When Sn-doped, O-deficient polar orthorhombic Pca2_1 ZrO₂ with Sn on 3.12% of cation sites and uncompensated vacancies on 1.56% of O sites (0 GPa, one Zr₃₁SnO₆₃ quasirandom supercell, spatially uniform +P to −P switching, tetragonal pathway) is calculated with r2SCAN+rVV10, the mean anion displacement relative to the cations is 0.521 angstrom and the path-averaged effective charge of an anion is -2.01 e.
When Y,Ti-codoped polar orthorhombic (Pca2_1) ZrO₂ with Y on 6.25% and Ti on 3.12% of the cation sites and compensating vacancies on 1.56% of the O sites (cell relaxed to zero stress, single Zr₂₉Y₂TiO₆₃ SQS, all units switched together through Pbcm, oxygen penetrating the cation planes) is calculated with r2SCAN+rVV10, the mean anion displacement relative to the cations is 0.721 angstrom and the path-averaged effective charge of an anion is -2.02 e.
When Hf₀.₅Zr₀.₅O₂ (Pca2₁) doped with Ti at 6.25% of the cation sublattice (stress-free boundary conditions, one quasirandom Hf₁₅Zr₁₅Ti₂O₆₄ simulation cell, whole-cell polarization switching that swaps polar and spacer layers) is calculated with r2SCAN+rVV10, the mean anion displacement relative to the cations is 0.565 angstrom and the path-averaged effective charge of an anion is -1.96 e.
We ran r2SCAN+rVV10 on polar orthorhombic (Pca21) Hf0.5Zr0.5O2 with Al on 6.25% of the cation sites and compensating vacancies on 1.56% of the O sites ((001) film at -3% biaxial strain, one quasi-random Hf15Zr15Al2O63 cell, uniform polarization reversal through the tetragonal structure) and found that its mean anion displacement relative to the cations is 0.528 angstrom and its path-averaged effective charge of an anion is -2.08 e.
When polar orthorhombic (Pca21) Hf0.25Zr0.75O2 with uncompensated vacancies on 1.56% of the O sites (stress-free, one quasi-random Zr24Hf8O63 cell, uniform polarization reversal with the polar and spacer layers swapping roles) is calculated with r2SCAN+rVV10, the mean anion displacement relative to the cations is 0.580 angstrom and the path-averaged effective charge of an anion is -2.00 e.
When Dy-substituted wurtzite AlN (33.3% cation-site substitution) (σ = 0, Al₃₂Dy₁₆N₄₈ SQS (one configuration), homogeneous P reversal, wurtzite → h-BN-like → inverted wurtzite) is calculated with r2SCAN+rVV10, the mean anion displacement relative to the cations is 1.129 angstrom and the path-averaged effective charge of an anion is -2.99 e.
When polar orthorhombic (Pca21) ZrO2 with Sc on 3.12% of the cation sites and Nb on 3.12% of the cation sites (stress-free, one quasi-random Zr30ScNbO64 cell, uniform polarization reversal with the polar and spacer layers swapping roles) is calculated with r2SCAN+rVV10, the mean anion displacement relative to the cations is 0.573 angstrom and the path-averaged effective charge of an anion is -1.97 e.
When Hf₀.₅Zr₀.₅O₂ (polar orthorhombic, No. 29) doped with Al and Ta on 3.12% and 3.12% of the cation sites respectively (0 GPa, one Hf₁₅Zr₁₅AlTaO₆₄ quasirandom supercell, spatially uniform +P to −P switching, tetragonal pathway) is calculated with r2SCAN+rVV10, the mean anion displacement relative to the cations is 0.545 angstrom and the path-averaged effective charge of an anion is -1.96 e.
When ferroelectric orthorhombic (Pca2_1) HfO₂ with 1.56% uncompensated oxygen vacancies (per O site) (zero stress, Hf₃₂O₆₃ supercell, homogeneous switching with the polar and spacer layers exchanging roles) is calculated with r2SCAN+rVV10, the mean anion displacement relative to the cations is 0.577 angstrom and the path-averaged effective charge of an anion is -1.98 e.
We ran r2SCAN+rVV10 on orthorhombic Pca2₁ HfO₂ ((101) orientation, +1% biaxial strain, uniform P reversal, polar ↔ spacer layer exchange) and found that its mean anion displacement relative to the cations is 0.556 angstrom and its path-averaged effective charge of an anion is -1.94 e.
We ran r2SCAN+rVV10 on ZrO₂ (Pca2₁) doped with Si at 6.25% of the cation sublattice (biaxially strained (-1%) (001) film, single Zr₃₀Si₂O₆₄ SQS, coherent polarization reversal, O-crossing path through Pbcm (cation planes traversed)) and found that its mean anion displacement relative to the cations is 0.832 angstrom and its path-averaged effective charge of an anion is -2.01 e.
We ran r2SCAN+rVV10 on polar orthorhombic Hf₀.₅Zr₀.₅O₂ (space group 29) with cation-site Ca at 3.12% and compensating O vacancies on 1.56% of the O sublattice ((111) film, -2% biaxial strain, Zr₁₆Hf₁₅CaO₆₃ SQS cell, homogeneous polarization switching via the tetragonal phase) (remark: the tetragonal structure is distorted) and found that its mean anion displacement relative to the cations is 0.551 angstrom and its path-averaged effective charge of an anion is -1.97 e.
When Hf₀.₅Zr₀.₅O₂ (polar orthorhombic, No. 29) doped with Ca and Nb on 6.25% and 12.5% of the cation sites respectively (cell relaxed to zero stress, single Hf₁₃Zr₁₃Nb₄Ca₂O₆₄ SQS, all units switched together through Pbcm, oxygen penetrating the cation planes) is calculated with r2SCAN+rVV10, the mean anion displacement relative to the cations is 0.696 angstrom and the path-averaged effective charge of an anion is -2.03 e.
When wurtzite-structure GaN containing 16.7 at.% calcium and 16.7 at.% silicon relative to total cations (σ = 0, Ga₃₂Ca₈Si₈N₄₈ SQS (one configuration), homogeneous P reversal, wurtzite → h-BN-like → inverted wurtzite) is calculated with r2SCAN+rVV10, the mean anion displacement relative to the cations is 1.250 angstrom and the path-averaged effective charge of an anion is -3.00 e.
We ran r2SCAN+rVV10 on Lu-substituted wurtzite GaN (16.7% cation-site substitution) ((0001) film, -1% biaxial strain, Ga₄₀Lu₈N₄₈ SQS cell, homogeneous polarization switching via the h-BN-like structure) and found that its mean anion displacement relative to the cations is 1.289 angstrom and its path-averaged effective charge of an anion is -2.95 e.
When wurtzite-structure AlN containing 4.17 at.% zinc and 4.17 at.% hafnium relative to total cations (σ = 0, Al₄₄Zn₂Hf₂N₄₈ SQS (one configuration), homogeneous P reversal, wurtzite → h-BN-like → inverted wurtzite) is calculated with r2SCAN+rVV10, the mean anion displacement relative to the cations is 1.171 angstrom and the path-averaged effective charge of an anion is -2.97 e.